Computed values

We ran DFT-r2SCAN on InP (F-43m) with Mg on 3.12% of the In sites (6.1×10²⁰ cm⁻³) (periodic array of neutral dopants, at the undoped r2SCAN+rVV10 lattice, no spin-orbit coupling) (remark: not checked against measurements) and found that its doping-induced valence band edge shift (aligned at the host cores) is 0.032 eV, its spectral weight retained by the valence band edge is 99 %, its Mg character of the VBM is 0.3 %, its CBM shift upon doping, with host-core alignment is 0.082 eV, its Bloch spectral weight of the CB edge is 97 % and its Mg contribution to the conduction band minimum is 0.2 %.